DFT results

compound, case, functional, remark, result
4H-SiC (P63mc) with Pb on 2.78% of the C sites (1.3×10²¹ cm⁻³), "periodic array of neutral dopants, site beside 4 Si (hexagonal), at the undoped r2SCAN lattice, site symmetry 3m, no spin-orbit coupling", DFT-r2SCAN, "not checked against measurements; another form is close in energy, and other methods may prefer it", calculated mean energy of the lowest impurity band in the gap (above the valence band edge) 0.71 eV; calculated bottom of the lowest impurity band in the gap (above the valence band edge) 0.50 eV; calculated top of the lowest impurity band in the gap (above the valence band edge) 0.78 eV; filling of the lowest impurity band in the gap 100 %; share on Pb of the lowest impurity band in the gap 33 %; share on Pb's neighbors of the lowest impurity band in the gap 23 %
MgZnO2 (Pmc21) with 12.5% of the Zn sites occupied by Ge (2.6×10²¹ cm⁻³), "ordered alloy, periodic neutral dopants, undoped r2SCAN lattice, site symmetry m, no SOC", DFT-r2SCAN, "not checked against measurements; the host is distorted throughout the cell; another form is close in energy, and other methods may prefer it", calculated mean energy of the lowest impurity band in the gap (above the valence band edge) 0.20 eV; calculated bottom of the lowest impurity band in the gap (above the valence band edge) 0.06 eV; calculated top of the lowest impurity band in the gap (above the valence band edge) 0.29 eV; filling of the lowest impurity band in the gap 100 %; share on Ge of the lowest impurity band in the gap 8 %; share on Ge's neighbors of the lowest impurity band in the gap 22 %
"GaN:Sb (P63mc, [Sb] = 2.7×10²¹ cm⁻³, 6.25% of N sites)", "periodic dopants in charge state q = 0, undoped lattice parameters from r2SCAN, w/o SOC", DFT-r2SCAN, not checked against measurements; the valence band edge is ill-defined, calculated mean energy of the lowest impurity band in the gap (above the valence band edge) 0.07 eV; calculated bottom of the lowest impurity band in the gap (above the valence band edge) -0.58 eV; calculated top of the lowest impurity band in the gap (above the valence band edge) 0.53 eV; filling of the lowest impurity band in the gap 100 %; share on Sb of the lowest impurity band in the gap 34 %; share on Sb's neighbors of the lowest impurity band in the gap 23 %
O-site-doped In2O3 (Ia-3) with [I]/([I] + [O]) = 2.08% (9.5×10²⁰ cm⁻³), "periodic dopants in charge state q = 0, undoped lattice parameters from r2SCAN, w/o SOC", TASK on r2SCAN geometries, not checked against measurements, calculated mean energy of the lowest impurity band in the gap (above the valence band edge) 0.15 eV; calculated bottom of the lowest impurity band in the gap (above the valence band edge) 0.12 eV; calculated top of the lowest impurity band in the gap (above the valence band edge) 0.19 eV; filling of the lowest impurity band in the gap 100 %; share on I of the lowest impurity band in the gap 20 %; share on I's neighbors of the lowest impurity band in the gap 4 %